Computed values

Calculations on the β-Al$_{0.75}$In$_{0.25}$GaO$_{3}$/β-(Al$_{0.75}$Ga$_{0.25}$)$_{2}$O$_{3}$ heterojunction, strained to β-Al$_{1.25}$Ga$_{0.75}$O$_{3}$ (010) with a dielectric-dependent hybrid + spin-orbit coupling (remark: this method failed a lab check: barrier for holes) yield a valence-band offset (β-Al0.75In0.25GaO3 minus β-(Al0.75Ga0.25)2O3) of 0.241 eV. With DFT-PBEsol, we obtain for Re$_{4}$Ti$_{3}$Zr (No. 229) a formation energy of -0.30 eV atom⁻¹. With r²SCAN+rVV10, we obtain for hexagonal molybdenum ditelluride (0001) on barium iodide (001) a work of separation per unit area of 0.250 J m-2, a shortest interatomic distance across the interface of 3.70 Å and a potential step due to the interface dipole of -0.193 eV. Calculations on the β-(Al$_{0.25}$Ga$_{0.75}$)$_{2}$O$_{3}$/β-(Al$_{0.75}$Ga$_{0.25}$)$_{2}$O$_{3}$ heterojunction, strained to β-AlGaO$_{3}$ (001) with a dielectric-dependent hybrid + spin-orbit coupling yield a conduction-band offset (β-(Al0.75Ga0.25)2O3 minus β-(Al0.25Ga0.75)2O3) of 0.989 eV, a theoretical bandgap of β-(Al0.25Ga0.75)2O3 of 5.66 eV and a theoretical bandgap of β-(Al0.75Ga0.25)2O3 of 6.91 eV. Calculations on Zr$_{3}$Al$_{3}$C$_{5}$(0001) on lanthanum indate (110) with r²SCAN+rVV10 (remark: this method failed a lab check: work of separation) yield a work of separation per unit area of 2.60 J m-2. Calculations on Pm-3m KMgF3(100) on P4mm BaTiO3(100) with r²SCAN+rVV10 yield a work of separation per unit area of 1.88 J m-2, a shortest interatomic distance across the interface of 2.02 Å and a potential step due to the interface dipole of 1.58 eV. Calculations on tungsten trioxide (001) on lithium chloride (100) with r²SCAN+rVV10 yield a work of separation per unit area of 0.310 J m-2, a shortest interatomic distance across the interface of 2.03 Å and a potential step due to the interface dipole of -0.366 eV. Calculations on LiZr3O (Pm-3m, #221) with DFT (r2SCAN) yield a formation energy of -0.96 eV atom⁻¹. Calculations on F-43m InP(110) on Pbam Bi2Al4O9(100) with r²SCAN+rVV10 yield a work of separation per unit area of 0.649 J m-2, a shortest interatomic distance across the interface of 2.06 Å and a potential step due to the interface dipole of 1.60 eV. With DFT (r2SCAN), we obtain for the (10-10) surface of YMgPt (P-62m) a surface formation energy of 1.26 J m-2. Calculations on Fm-3m MgS(100) on Pca21 HfO2(100) with r²SCAN+rVV10 yield a work of separation per unit area of 1.64 J m-2, a shortest interatomic distance across the interface of 1.97 Å and a potential step due to the interface dipole of -0.676 eV. Calculations on barium selenide (100) on barium trisulfide (001) with r²SCAN+rVV10 yield a work of separation per unit area of 0.312 J m-2, a shortest interatomic distance across the interface of 3.24 Å and a potential step due to the interface dipole of -0.185 eV.